intergranular tungsten diffusion along the Σ3(112)[1-10] symmetrical tilt boundary in fcc rhodium
functional: RPBE
remark: the same calculation in r2SCAN missed its lab check
segregation energy from its most stable site in bulk Rh (negative if bound): -0.05 eV

interfacial diffusion of P at the Rh(111)/β-Si3N4(0001) coincidence interface, 25:3 coincidence cell, rotation angle 30°, Si3N4 strained by 2% and 2%
functional: RPBE
remark: the same calculation in r2SCAN missed its lab check; an idealized interface
segregation energy from its most stable site in bulk Rh (negative if bound): -1.75 eV

boron diffusion along the CSL heterointerface of Rh(111) and N-terminated TaN(0001) in the WC structure, 16:13 coincidence cell, rotation angle 13.9°, TaN strained by 1.5% and 1.5%
functional: RPBE
remark: the same calculation in r2SCAN missed its lab check; an idealized interface
segregation energy from its most stable site in bulk Rh (negative if bound): -0.30 eV